DFT results

Crystal, Space group, Theory, Result
Pd6Ba2SiAs, R-3m, r2SCAN meta-GGA, average QTAIM atomic volume of Ba 26.0 Å3; average QTAIM atomic volume of Pd 21.6 Å3; average QTAIM atomic volume of Si 13.5 Å3; average QTAIM atomic volume of As 18.3 Å3
C21H15N3O, P-1, r²SCAN+rVV10, average QTAIM atomic volume of C 10.0 Å3; average QTAIM atomic volume of H 6.4 Å3; average QTAIM atomic volume of O 14.4 Å3; average QTAIM atomic volume of N 14.9 Å3
Be2Ru, P6_3/mmc, r2SCAN meta-GGA, average QTAIM atomic volume of Ru 19.1 Å3; average QTAIM atomic volume of Be 2.3 Å3
Cs3Ac2ScS6, C2/m, r²SCAN+rVV10, average QTAIM atomic volume of Cs 37.3 Å3; average QTAIM atomic volume of Sc 10.9 Å3; average QTAIM atomic volume of Ac 25.1 Å3; average QTAIM atomic volume of S 34.1 Å3